| crystal | system | functional | remark | result |
|---|---|---|---|---|
| 180° domain wall parallel to (11-20) in Al₀.₆₂₅Sc₀.₃₇₅N (wurtzite, P6_3mc) | armchair-type inversion domain boundary, one disorder realization with 240 sites | HSE06 on r²SCAN+rVV10 geometries | not checked against measurements | domain wall formation energy per unit area 188 mJ/m²; mean barrier for sideways motion of the flat domain wall by one step 147 mJ/m² |
| (2,4-dimethylpentadienyl)(ethylcyclopentadienyl)ruthenium adsorbed on TiN(111), with a full layer of O in the places of the next N | adsorbed without dissociation, 1.08/nm² | r²SCAN+rVV10 | an idealized termination; a bond of the surface opens | Bader net charge on the adsorbed molecule or its fragments 0.27 e; change in surface work function due to the adsorbate -3.59 eV |